DFT results

| Formula | Symmetry | Case | Functional | Remark | Result |
|---|---|---|---|---|---|
| AgCu7 | I4/mmm | (100) surface, 7.3 Å film | r²SCAN | - | mean distance to the nearest neighbour 2.492 Å; distance between the film's outermost nuclei 5.946 Å; shortest distance between two atoms 2.452 Å |
| WCo(10-10) slab | R-3m | film thickness 3.9 Å | r²SCAN | - | mean distance to the nearest neighbour 2.472 Å; distance between the film's outermost nuclei 2.708 Å; shortest distance between two atoms 2.340 Å |
| ScTiIrNi(110) slab | F-43m | film thickness 6.6 Å | r²SCAN | - | mean distance to the nearest neighbour 2.597 Å; distance between the film's outermost nuclei 4.840 Å; shortest distance between two atoms 2.474 Å |
| hexagonal U2N3(0001) slab | - | film thickness 5.7 Å | GGA-PBEsol | - | mean distance to the nearest neighbour 2.273 Å; distance between the film's outermost nuclei 4.011 Å; shortest distance between two atoms 2.217 Å |
| Ti2Co2In(101) slab | P4/mbm | film thickness 10.7 Å | r²SCAN | - | mean distance to the nearest neighbour 2.434 Å; distance between the film's outermost nuclei 9.882 Å; shortest distance between two atoms 2.170 Å |
| Pt4AgCu5 | - | (101) film, about 8 Å thick ({501} on the underlying tetragonal axes), with Ru for the outermost Cu | GGA-PBEsol | - | mean distance to the nearest neighbour 2.530 Å; height between the outermost atoms 7.944 Å; distance from a replaced site to the nearest atom of the rest of the film 2.469 Å |
| Ag4Zn2Ga5(001) slab | C2/m | film thickness 12.6 Å | r²SCAN | - | mean distance to the nearest neighbour 2.669 Å; distance between the film's outermost nuclei 10.74 Å; shortest distance between two atoms 2.607 Å |
| V4W(0001) slab | R-3m | film thickness 13.0 Å | r²SCAN | - | mean distance to the nearest neighbour 2.487 Å; distance between the film's outermost nuclei 11.51 Å; shortest distance between two atoms 2.331 Å |
| ZrIn2Ga(100) slab | I4/mmm | film thickness 4.1 Å | r²SCAN | - | mean distance to the nearest neighbour 2.834 Å; distance between the film's outermost nuclei 2.176 Å; shortest distance between two atoms 2.673 Å |
| LaFeSi2(11-20) slab | R-3m | film thickness 5.9 Å | GGA-PBEsol | doubtful | mean distance to the nearest neighbour 2.473 Å; distance between the film's outermost nuclei 3.944 Å; shortest distance between two atoms 2.275 Å |
| IrRh2Ni2Al5(110) slab | P4/mmm | film thickness 4.2 Å | r²SCAN | - | mean distance to the nearest neighbour 2.485 Å; distance between the film's outermost nuclei 2.265 Å; shortest distance between two atoms 2.437 Å |
| In6AsSb5(010) slab | Amm2 | film thickness 8.9 Å | GGA-PBEsol | - | mean distance to the nearest neighbour 2.850 Å; distance between the film's outermost nuclei 6.215 Å; shortest distance between two atoms 2.686 Å |